First-principles data

Task: estimate the HSE06 on r2SCAN geometries result for a Ga atom (bonded to 4 O at 1.80 to 1.88 Å) in amorphous InGaZnO4 cooled from the melt at 3 K/ps (melt-quench model no. 2, without defects) (remark: such values missed their lab check; a learned potential made the glass).
Answer: NQCC C_Q for Ga-71 -15.3 MHz

Q: What does PBEsol ΔSCF on r2SCAN+rVV10 geometries give for a Si atom (in a molecule with no bond to the surface; bonded to O and 3 C) of intact adsorbed SiMe3(OMe) on a-SiO2 with OH coverage of 4.1 nm⁻² (surface coverage 0.69 nm⁻²) (remark: its lab check passed, but had no case like this; one small patch, and a learned potential made the glass; the surface is metastable, as it has a lower form)?
A: The Si 2p3/2 core-level binding energy (CLBE, from the surface's pre-adsorption vacuum level, aligned to one measured peak) is 106.05 eV and the Si 2p3/2 CLS relative to the substrate component is -2.53 eV.